Computed values

Ta(110) with a terrace Cl density of 0.8 per nm², etch step *TaOCl2 + *Cl → TaOCl3(g) (the Ta is an adatom, and takes Cl from the terrace), 1.23 nm^2 surface supercell; RPBE//r²SCAN+rVV10 (remark: not checked against measurements); reaction energy to the separated products 2.83 eV; reaction energy excluding product desorption 0.61 eV; product desorption energy 2.22 eV; reaction energy, final state the adsorbed product in its most stable form found 0.62 eV; desorption energy of the gas-phase product from its most stable adsorbed configuration found 2.20 eV